When SiHCl(ads) on the mixed Sc–Si termination of ScSi(010) (unit cell edges c < a < b) is calculated with rev-vdW-DF2 (remark: this method missed its lab check; some starts fell apart, so it may be short-lived), the formation energy relative to SiH4(g), HCl(g) and H2(g) is -1.65 eV.